Simulation summary

Q: What does PBEsol + spin-orbit coupling give for LaPtGa6 (P4/mmm)?
A: The intrinsic resistivity at 300 K is 25 μΩ-cm.

Q: What does r2SCAN + spin-orbit coupling give for n-type conduction in barium calcium tungstate (I4/m)?
A: The Seebeck coefficient (1e+18 cm⁻³ doping, 300 K) is -589 μV K⁻¹, the Seebeck coefficient (1e+19 cm⁻³ doping, 300 K) is -392 μV K⁻¹, the Seebeck coefficient (1e+20 cm⁻³ doping, 300 K) is -207 μV K⁻¹ and the Seebeck coefficient (1e+21 cm⁻³ doping, 300 K) is -72 μV K⁻¹.